Calculated properties

[PBEsol on HSE06 geometries] α-Al2O3 in R-3c, Mg on Al's site next to Mg on Al's site, charge 0, spin 1, about Ci symmetry, nucleus: O with 2 Al at 1.84 to 1.96 Å and 2 Mg at 2.01 to 2.25 Å, with the most spin, mean of 2 alike: isotropic hyperfine interaction with the oxygen-17 nucleus = -9.59 MHz, uniaxial hyperfine constant b of the oxygen-17 nucleus (A∥ = a + 2b) = -38.0 MHz, electric quadrupole interaction constant eQV_zz/h of O-17 = -8.04 MHz, spin density integrated over the atom's Voronoi cell = 0.499 electrons
[HSE06 hybrid DFT] monoclinic ZrO2, aluminum–germanium complex (Al(Zr)–Ge(Zr)), charge 0, spin 1/2, about C1 symmetry, nucleus: O with 1 Ge at 1.80 Å and 2 Zr at 2.26 to 2.32 Å, 2.45 Å from the atom with the most spin (remark: a lower, rearranged state exists): isotropic hyperfine interaction with the oxygen-17 nucleus = -27.9 MHz, uniaxial hyperfine constant b of the oxygen-17 nucleus (A∥ = a + 2b) = -19.7 MHz, electric quadrupole interaction constant eQV_zz/h of O-17 = -6.30 MHz, asymmetry of the EFG tensor = 0.28, spin density integrated over the atom's Voronoi cell = 0.110 electrons, s contribution to the site's PAW-sphere spin magnetisation = 0.004 electrons
[PBEsol on HSE06 geometries] ordered Hf0.5Zr0.5O2 in Pc, strontium–tantalum complex (Sr(Hf)–Ta(Hf)), polar orthorhombic phase, Hf and Zr in alternate (001) planes, charge -2, spin 1/2, about C1 symmetry, nucleus: O with 1 Ta at 2.04 Å, 1 Zr at 2.13 Å and 1 Hf at 2.14 Å, 2.04 Å from the atom with the most spin: isotropic hyperfine interaction with the oxygen-17 nucleus = 3.97 MHz, uniaxial hyperfine constant b of the oxygen-17 nucleus (A∥ = a + 2b) = -2.81 MHz, electric quadrupole interaction constant eQV_zz/h of O-17 = 2.14 MHz, spin density integrated over the atom's Voronoi cell = 0.037 electrons
[HSE06 hybrid DFT] monoclinic HfO2 in P2_1/c, nitrogen–scandium complex (N(O)–Sc(Hf)), charge -1, spin 1/2, on the O site with 4 Hf at a mean 2.20 Å, about C1 symmetry, nucleus: O with 3 Hf at 2.04 to 2.16 Å, 2.78 Å from the atom with the most spin (remark: this charge is never the stable one): isotropic hyperfine interaction with the oxygen-17 nucleus = -8.90 MHz, uniaxial hyperfine constant b of the oxygen-17 nucleus (A∥ = a + 2b) = -5.58 MHz, electric quadrupole interaction constant eQV_zz/h of O-17 = -0.68 MHz, asymmetry of the EFG tensor = 0.67, spin density integrated over the atom's Voronoi cell = 0.033 electrons, s contribution to the site's PAW-sphere spin magnetisation = 0.001 electrons
[r2SCAN on HSE06 geometries] MgO, nitrogen–sodium complex (N(O)–Na(Mg)), charge 0, spin 1, about C2v symmetry, nucleus: O with 6 Mg at 2.09 to 2.13 Å, 2.92 Å from the atom with the most spin, mean of 4 alike (remark: in a test radical the isotropic part was over 25% off the all-electron value): isotropic hyperfine interaction with the oxygen-17 nucleus = -3.49 MHz, uniaxial hyperfine constant b of the oxygen-17 nucleus (A∥ = a + 2b) = -3.73 MHz